1. CdCu2GeS3Se [No. 8]: hybrid DFT (HSE06) mean distance from Cu to its 4 nearest neighbours 2.358 Å
2. Ag2CuBa3O6 [No. 12]: DFT (r2SCAN) mean distance from Cu to its 4 nearest neighbours 1.916 Å, mean distance from Ag to its 4 nearest neighbours 2.180 Å